ZnGa2Te4(100) grown on ScNiBi(100)
functional: r²SCAN+rVV10
work of separation: 1.07 J/m²
shortest distance across: 2.41 Å
interface dipole: 1.38 eV

Al0.1875Ga0.8125N/In0.125Al0.375Ga0.5N on Al0.1875Ga0.8125N(10−10)
functional: HSE06 + SOC
electron barrier from the first layer into the second: -0.155 eV
theoretical first layer's gap: 3.62 eV
theoretical second layer's gap: 3.36 eV